{"compound": "monoclinic Al₂Ga₂P₃Sb", "space_group": "Pm, monoclinic", "method": "HSE06", "theoretical energy band gap [eV]": 1.20}
{"compound": "GeHfO3", "space_group": "Pm-3m", "method": "B3LYP", "theoretical energy band gap [eV]": 2.93}